DFT results

A Ga atom (bonded to 4 O; to 5 O without the defect; 2.01 Å from the defect) at an O vacancy (charge +2; the missing O was bonded to 1 In, 2 Ga and 1 Zn; nearest metals Ga at 1.9 Å, Ga at 2.0 Å, Zn at 2.1 Å, In at 2.5 Å and Zn at 3.7 Å) in low-density amorphous InGaZnO4 (5.24 g/cm³) was studied in LAK on r2SCAN geometries (remark: such values missed their lab check; a learned potential made the glass; includes a lasting rearrangement of the glass), where its C_Q (e²qQ/h) of ⁷¹Ga equals 23.3 MHz.